Simulation summary

Within revPBE, cubic SnCoNi2 (F-43m) (remark: not the ground state) is found to have a formation energy of 0.01 eV/atom.
monoclinic ZrHfSi2O8 (Pm) was studied in SevenNet-l3i5 (machine-learned potential), where its formation energy equals -3.01 eV/atom.
orthorhombic Ga5Tl4Mn2Y3 (Immm) was studied in PBE, where its formation energy equals -0.17 eV/atom.
tetragonal VS2 (P4_2/mnm) was studied in PBEsol, where its formation energy equals -0.85 eV/atom.
rhombohedral CuW (R-3m) was studied in PBEsol, where its formation energy equals 0.41 eV/atom.
tetragonal SiO2 (I4_1/amd) was studied in r2SCAN+D4, where its formation energy equals -2.90 eV/atom. When SiO2 (alpha quartz, P3121) is measured, the formation enthalpy is -910.94 kJ/mol.
Ti2TaCo3 (P4/mmm) was studied in PBE (remark: doubtful: it includes the strain energy of another functional's geometry), where its formation energy equals -0.25 eV/atom.
Within revPBE, rhombohedral Ni4PtSi10 (R-3m) is found to have a formation energy of -0.30 eV/atom.
Within rev-vdW-DF2, trigonal Sn3TaS7Se (P3m1) is found to have a formation energy of -0.61 eV/atom.
Within PBEsol, orthorhombic TiHf2ZrO8 (C222) (remark: doubtful: it includes the strain energy of another functional's geometry) is found to have a formation energy of -3.39 eV/atom.
trigonal TiSi2C3 (P3m1) was studied in PET-OMAD-S (machine-learned potential) (remark: doubtful: it includes the strain energy of another functional's geometry), where its formation energy equals 0.30 eV/atom.
CuPt-ordered Ga2PAs was studied in PBE+D3(BJ), where its formation energy equals -0.37 eV/atom.
TaOS (Cmmm) was studied in vdW-DF-C09, where its formation energy equals -2.01 eV/atom.
Pb2HfTiO6 (Pmm2) was studied in PBEsol (remark: doubtful: it includes the strain energy of another functional's geometry), where its formation energy equals -2.44 eV/atom.
tetragonal Rb4HCl3 (I4/mmm) was studied in PET-OMat-S (machine-learned potential), where its formation energy equals -1.60 eV/atom.
Within r2SCAN, ZrSnS2Se2 (P3m1) (remark: doubtful: it includes the strain energy of another functional's geometry) is found to have a formation energy of -1.08 eV/atom.
rhombohedral In2Sc2YN5 (R-3m) was studied in MACE-MPA-0 (machine-learned potential), where its formation energy equals -0.99 eV/atom.
Within PBE, Pb2TiZrO6 (Fm-3m) is found to have a formation energy of -2.35 eV/atom.
trigonal ZnMgO2 (P3m1) was studied in PBE (remark: doubtful: it includes the strain energy of another functional's geometry), where its formation energy equals -1.99 eV/atom.
orthorhombic Ga2InSb3 (C222) was studied in PET-OMat-S+D3(BJ) (machine-learned potential), where its formation energy equals -0.06 eV/atom.
Within LDA, tetragonal Cu2NbYSi4 (P4mm) (remark: doubtful: it includes the strain energy of another functional's geometry) is found to have a formation energy of -0.48 eV/atom.
Within PBEsol, cubic TiTe (Fm-3m) (remark: not the ground state; doubtful) is found to have a formation energy of -0.38 eV/atom.
Within MACE-MPA-0 (machine-learned potential), orthorhombic TiZrSi2 (Pmmm) is found to have a formation energy of -0.53 eV/atom.
monoclinic Mo3NbO8 (C2/m) was studied in SCAN (remark: doubtful: it includes the strain energy of another functional's geometry), where its formation energy equals -2.20 eV/atom.
rhombohedral Al4InP5 (R3m) was studied in PBEsol, where its formation energy equals -0.48 eV/atom.
wurtzite BAs (P63mc) was studied in PBEsol, where its formation energy equals -0.02 eV/atom.
Within PBE, orthorhombic HfSi2C2Sn (Imm2) is found to have a formation energy of 0.05 eV/atom.
InAlPSb (R3m) was studied in PET-OMat-S (machine-learned potential), where its formation energy equals -0.15 eV/atom.
Within PBE, trigonal Zn2MgO3 (P3m1) (P3m1 order with 17% unlike pairs) is found to have a formation energy of -1.85 eV/atom.
Sn2Ge5Si (P3m1) was studied in PBEsol, where its formation energy equals 0.07 eV/atom.
Within MACE-MPA-0 (machine-learned potential), orthorhombic NbSrO3 (Cmcm) is found to have a formation energy of -2.79 eV/atom.
tetragonal HfGeO4 (I-4m2) was studied in LDA, where its formation energy equals -2.86 eV/atom.